{"formula": "hexagonal Ni1 Ta2 Zn3", "sg": "P63/mmc", "xc": "DFT-r2SCAN", "d ln μ/d ln V of the magnetic moment μ": 3.22, "bulk modulus B [GPa]": 181}
{"formula": "orthorhombic Ag1 Al3 Zn2", "sg": "Cmc21", "xc": "DFT-r2SCAN", "atomic volume [Å³ per atom]": 16.9}
{"formula": "hexagonal As1 K2 Rb4 Sb1", "sg": "P-6m2", "xc": "DFT-HSE06", "calculated minimum vertical gap between the valence and conduction bands [eV]": 0.74, "calculated electronic band gap Eg with SOC included [eV]": 0.59, "calculated direct band gap with SOC [eV]": 0.61}
{"formula": "hexagonal LaTe (lanthanum monotelluride)", "sg": "P63/mmc", "xc": "r2SCAN+rVV10", "⟨V_Bader⟩(La) [Å^3]": 27.0, "⟨V_Bader⟩(Te) [Å^3]": 40.8}
{"formula": "monoclinic Ga2 In3 Ni4", "sg": "C2/m", "xc": "DFT-r2SCAN", "average net Bader charge per Ni atom [e]": -0.44, "average net Bader charge per In atom [e]": 0.46, "average net Bader charge per Ga atom [e]": 0.20}
{"formula": "triclinic Ba1 Co4 O7 Tm1", "sg": "P1", "xc": "r2SCAN+U", "average net Bader charge per Ba atom [e]": 1.60, "average net Bader charge per Tm atom [e]": 2.21, "average net Bader charge per Co atom [e]": 1.36, "average net Bader charge per O atom [e]": -1.32}
{"formula": "cubic Al1 Mg1 Rh1 Ti1", "sg": "F-43m", "xc": "DFT-r2SCAN", "⟨V_Bader⟩(Mg) [Å^3]": 5.4, "⟨V_Bader⟩(Ti) [Å^3]": 11.4, "⟨V_Bader⟩(Rh) [Å^3]": 30.9, "⟨V_Bader⟩(Al) [Å^3]": 12.7}
{"formula": "MgAg6Zn5", "sg": "Cmmm", "xc": "DFT-r2SCAN", "average net Bader charge per Mg atom [e]": 1.59, "average net Bader charge per Ag atom [e]": -0.47, "average net Bader charge per Zn atom [e]": 0.25}
{"formula": "monoclinic Ag1 F8 Ni2 Zn1", "sg": "C2/m", "xc": "r2SCAN+U", "average net Bader charge per Ag atom [e]": 1.28, "average net Bader charge per Zn atom [e]": 1.54, "average net Bader charge per Ni atom [e]": 1.52, "average net Bader charge per F atom [e]": -0.73}
{"formula": "orthorhombic B2 Sc2 Zn1", "sg": "Cmmm", "xc": "DFT-r2SCAN", "elastic tensor component C11 [GPa]": 339, "elastic tensor component C12 [GPa]": 54.2, "elastic tensor component C13 [GPa]": 49.3, "elastic tensor component C22 [GPa]": 144, "elastic tensor component C23 [GPa]": 100, "elastic tensor component C33 [GPa]": 219}
{"formula": "tetragonal Au1 Hf2 Nb1", "sg": "P4/mmm", "xc": "DFT-r2SCAN", "abs. cross section per particle volume (small sphere in water, 400–700 nm) [μm²/μm³]": 17, "abs. cross section per particle volume (small sphere in water, 700–1350 nm) [μm²/μm³]": 5.5}
{"formula": "monoclinic Ba6 P3 S1", "sg": "P21/c", "xc": "r2SCAN+rVV10", "formation enthalpy [eV per atom]": -1.35}
{"formula": "orthorhombic Ag5 Au4 Ca2", "sg": "Fmmm", "xc": "DFT-r2SCAN", "interband contribution to ε2 at 0.5 eV": 61, "interband contribution to ε2 at 0.75 eV": 36, "interband contribution to ε2 at 1 eV": 22, "interband contribution to ε2 at 1.25 eV": 20, "interband contribution to ε2 at 1.5 eV": 19, "interband contribution to ε2 at 2 eV": 10}
{"formula": "cubic Cr4 Se8 Zn1", "sg": "F-43m", "xc": "DFT-r2SCAN", "Zn 3d partial density of states at the Fermi level per eV per Zn atom": 0.006, "Cr 3d partial density of states at the Fermi level per eV per Cr atom": 0.14, "Se 4p partial density of states at the Fermi level per eV per Se atom": 0.15}
{"formula": "SrNiRu2O8", "sg": "C2/m", "xc": "r2SCAN+U", "pressure coefficient of the band gap dE_g/dP [meV/GPa]": -63.4, "calculated band-gap deformation potential dE_g/d ln V [eV]": 2.16, "calculated slope of the minimum direct gap vs. ln(V/V0) [eV]": 2.17, "d ln μ/d ln V of the magnetic moment μ": 0.17, "bulk modulus B [GPa]": 34.0}
{"formula": "monoclinic Cl2 F2 V1", "sg": "P2/c", "xc": "r2SCAN+U+rVV10 shifted to the HSE06 gap", "calculated absorption onset energy minus bandgap [eV]": 0.03, "direct-transition absorption onset at α = 10 × 10⁴ cm⁻¹ [eV]": 2.49, "linear absorption coefficient (direct transitions, 589 nm) [per μm]": 1.1, "ideal solar conversion efficiency of a 0.5 micron thick PV cell without phonon-assisted absorption [%]": 19.8}